Computed values

PET-MAD-S 1.6 (machine-learned potential) predicts that Fr2Na3Cl5 (space group C2/m) has an enthalpy of formation of -2.09 eV atom⁻¹.
DFT (LDA) predicts that Ge2 Ta3 Zr1 (space group I4mm) has a DOS near E_F (about ±0.2 eV) of 0.378 states/eV per atom.
PET-OMat-S+D3(BJ) (machine-learned potential) gives calcium silicon nitride (space group I-42d) a lowest Γ-point phonon frequency excluding acoustic modes (imaginary reported as negative) of 161.2 cm⁻¹.
DFT-PBEsol gives ZrGeO4 (space group I41/a) a c44 of 74.63 GPa, a Voigt-Reuss-Hill Poisson ratio ν_VRH of 0.320, a longitudinal sound speed in the polycrystalline material of 7.553 km/s, a polycrystalline shear wave velocity of 3.886 km/s and a θ_D^el of 593.5 K.
r2SCAN+rVV10 predicts that MgHfAu2 (space group Fm-3m) has a DOS near E_F (about ±0.2 eV) of 0.460 states/eV per atom and an average v_F of 7.008 10⁵ m/s.
r2SCAN+rVV10 predicts that B6 Hf2 Sc1 (space group P6/mmm) has a DOS near E_F (about ±0.2 eV) of 0.144 states/eV per atom.
DFT-HSE06 predicts that Ge1 Pb1 Se1 Te1 (space group R3m) has a calculated band gap E_g of 0.80 eV.
DFT-HSE06 predicts that GdCuO2 (space group P63/mmc) (at 4.5 GPa) has a lowest Γ-point phonon frequency excluding acoustic modes (imaginary reported as negative) of 25.03 cm⁻¹.
DFT-PBEsol gives C1 Ge6 Si1 (space group P3m1) (+1.5% biaxial strain in the (0001) plane, other dimensions held) (remark: without LO-TO splitting) a highest Γ-point phonon frequency of 622 cm⁻¹.
PBEsol+DMFT gives Be5 Ti1 (space group P6/mmm) (on the lattice of Be5Zr) a maximum PM-phase persistent d-shell moment of 0.263 Bohr magnetons, a largest instantaneous d-shell magnetic moment of 1.767 Bohr magnetons and a m*/m_band of 1.240.
PET-OMat-S (machine-learned potential) predicts that CdMgZn2Te4 (space group I-4) has a G_H of 17.07 GPa, an aggregate Young's modulus Y (VRH) of 44.51 GPa, a c11 of 52.84 GPa, a c12 of 30.96 GPa, a c13 of 30.44 GPa and a c33 of 50.67 GPa.
DFT-HSE06 gives Cs1 K1 Na2 Te2 (space group P4mm) (+1.2% biaxial strain in the (110) plane) a calculated band gap E_g of 2.60 eV.
vdW-DF-C09 predicts that Al3 P1 Sb2 (space group I-4m2) (+0.5% biaxial strain in the (110) plane) has an energy relative to the unstrained structure of 0.373 meV atom⁻¹ and a ⟨σ_∥⟩ (tension positive) of 0.444 GPa.
DD-r2SCANH gives Mg1 P1 Sb3 Si2 Zn1 (space group P1) (-1.6% uniaxial strain along [001]) a calculated band gap E_g of 1.19 eV.
DFT-HSE06 predicts that Hg1 Mg1 S2 (space group R-3m) (at 4 GPa) has a (V − V_0)/V_0 of -7.976 %.
DFT-HSE06 predicts that SrCa5As3At3 (space group Cm) (at 6 GPa) has a calculated minimum direct band gap of 2.301 eV.
HSEsol gives Cr4Pd (space group Fmmm) an atomic volume of 11.7 Å^3/atom.
DFT-r2SCAN predicts that PtPd2In (space group P4/mmm) has an enthalpy of formation of -0.46 eV atom⁻¹.
v2-sregTM gives vanadium phosphide (space group P6_3/mmc) (started as wurtzite) a calculated band gap E_g of 0.00 eV.
DFT-r2SCAN predicts that Cu3TaS3Se (space group R3m) (on the lattice of Cu3VS3Se) has a nearest-neighbor distance averaged over all atoms of 2.319 Å and a mean distance between the tantalum site and the 4 closest atoms of 2.341 Å.
GAM predicts that Na2 Nb1 O4 Tl1 (space group I-42m) (-2% biaxial strain in the (001) plane) has an atomic volume of 17.9 Å^3/atom.
DFT-HSE06 gives Si7Ge9 (space group P3m1) an enthalpy of formation of 0.03 eV atom⁻¹.
DFT-r2SCAN predicts that Au1 Cl1 Cs3 I2 Rb1 (space group Pm) (remark: without LO-TO splitting) has a highest Γ-point phonon frequency of 105 cm⁻¹.
DFT-HSE06 predicts that germanium(II) oxide (space group P6_3mc) has a calculated band gap E_g of 2.17 eV.
SOGGA11 predicts that As2 Li1 Ni2 (space group Fmmm) has an atomic volume of 15.5 Å^3/atom.
SG4 predicts that S1 Sc2 (space group P4/nmm) has a DOS near E_F (about ±0.2 eV) of 0.847 states/eV per atom.
MACE-MPA-0 (machine-learned potential) predicts that BaCa2O3 (space group Immm) has an atomic volume of 16.8 Å^3/atom.
DFT-HSE06 gives O10 Pb4 Zr3 (space group I4/mmm) (on the lattice of Ba4Zr3O10) a nearest-neighbor distance averaged over all atoms of 2.247 Å and a mean radius of the first coordination shell around the lead site of 2.935 Å.
OFR2 gives Ir2 Mn1 (space group Cmmm) a total magnetic moment per atom of 0.86 μB/atom.
MACE-MPA-0 (machine-learned potential) gives As1 B2 K6 P3 (space group P1) a polycrystalline shear wave velocity of 2.095 km/s and a θ_D^el of 225.3 K.
vdW-DF gives TaV2Si6 (space group C222) a DOS near E_F (about ±0.2 eV) of 0.503 states/eV per atom.
GAM gives Ag1 In1 Zr1 (space group F-43m) a calculated band gap E_g of 0.00 eV.